{"compound": "CoMnVS4", "space_group": "Cm", "method": "PET-OMat-S (machine-learned potential)", "shear modulus (VRH average) [GPa]": 72.23, "Hill-averaged Young's modulus [GPa]": 174.2, "highest zone-center phonon frequency of the computed cell [cm⁻¹]": 429.1, "excess enthalpy over a mechanical mixture of C2/m CoV2S4 and C2/m CoMn2S4 [meV atom⁻¹]": -11.26, "Poisson's ratio from the Hill-averaged bulk and shear moduli": 0.206, "polycrystalline longitudinal sound velocity [km s⁻¹]": 6.308}
{"compound": "SrCoN2", "space_group": "Cmce", "method": "DFT-PBEsol", "V/N [Å³ per atom]": 14}